DFT results

- P4/mcc TaTe4(100) on a Pm-3m CuAu3(111) substrate: r²SCAN+rVV10 interface separation energy 0.948 J/m2, minimum distance across the interface d_min 2.55 angstrom, ΔΦ (TaTe4 relative to CuAu3) -0.376 eV
- Fm-3m TaC(100) on Pnma LaScO3(100): r²SCAN+rVV10 minimum distance across the interface d_min 2.02 angstrom, interfacial dipole shift 0.867 eV
- Ta6Co16Si7 (space group Fm-3m, #225): r²SCAN (remark: the magnetic order is undecided) net magnetization 0.0 μB per atom
- P63mc ZnO(11-20)/Cmcm Ta3N5(110) heterojunction: r²SCAN+rVV10 with HSE06 band edges VBO (ZnO − Ta3N5) -0.707 eV, CBO (ZnO − Ta3N5) -0.421 eV
- 1L Bi2Se3 supported on HfN(100): r²SCAN+rVV10 with HSE06 band edges (remark: the sheet didn't stay whole; this method failed a lab check: a barrier's change between two contacts, against spectra) p-type Schottky barrier 1.82 eV
- ZrN on BAs(001): r²SCAN interfacial energy 0.988 J/m2
- P42/mnm RuO2(101) on P-3m1 Pr2O2Se(0001): r²SCAN+rVV10 (remark: this method failed a lab check: work of separation) interface separation energy 1.73 J/m2
- I-42d ZnGeAs2(110)/Fd-3m Si(110) heterojunction: r²SCAN+rVV10 with HSE06 band edges VBO (ZnGeAs2 − Si) 0.227 eV, CBO (ZnGeAs2 − Si) 0.132 eV
- Fm-3m Co2MnSi(111) on a Fm-3m Cu(111) substrate, coincidence cell 2: r²SCAN+rVV10 interface separation energy 3.59 J/m2, minimum distance across the interface d_min 2.23 angstrom, ΔΦ (Co2MnSi relative to Cu) -1.29 eV
- 1L PtSe2 supported on Ir(100): r²SCAN+rVV10 with HSE06 band edges (remark: this method failed a lab check: a barrier's change between two contacts, against spectra) n-type Schottky barrier 1.12 eV, p-type Schottky barrier 0.618 eV
- F-43m NbRuSb(110)/I41/amd LuPO4(100) heterojunction: r²SCAN+rVV10 with HSE06 band edges VBO (NbRuSb − LuPO4) 4.54 eV, CBO (NbRuSb − LuPO4) -2.76 eV
- Fm-3m TiN(100) on R-3m Bi2Te2S(0001): r²SCAN+rVV10 (remark: this method failed a lab check: work of separation) interface separation energy 0.564 J/m2